First-principles data

Q: What does r2SCAN meta-GGA give for diffusion of interstitial Fe in WC (tungsten carbide) (P-6m2)?
A: The QTAIM charge of Fe in the ground-state configuration is -0.13 e, the magnetic moment of Fe in the lowest-energy state is 0.84 μB, the defect-induced volume change upon relaxation, lowest-energy state is 13.6 Å3, the minimum Fe-C distance in the ground state is 1.84 Å and the minimum Fe-W distance in the ground state is 2.32 Å.